First-principles data

When a Ga₄Mn₅V(101) slab (P4/mmm) (thickness t = 11.1 Å) is calculated with r²SCAN (remark: doubtful), the electronic density of states near the Fermi level (within about 0.2 eV) is 0.587 states/eV per atom, the spin polarization around the Fermi energy is -11.73 % and the largest local spin magnetic moment μ_spin is 3.931 μ_B.

We ran r2SCAN+SOC on the (10-10) surface of SrPt3Si2 (P63/mmc) (10.9 Å film) and found that its electronic density of states near the Fermi level (within about 0.2 eV) is 0.467 states/eV per atom.

We ran MGGAC on the (10-11) surface of Ta2Mo5 (R-3m) (3.8 Å film) and found that its electronic density of states near the Fermi level (within about 0.2 eV) is 1.159 states/eV per atom.

We ran r²SCAN on a SnNi₂BaSb(100) slab (P4/nmm) (thickness t = 4.5 Å) and found that its electronic density of states near the Fermi level (within about 0.2 eV) is 0.841 states/eV per atom.